According to HSE06, Mg3SSe2 (P3m1) has a calculated lowest direct band-gap energy E_dir of 3.657 eV and a reciprocal of the direction-averaged inverse hole effective mass of 0.753 m₀.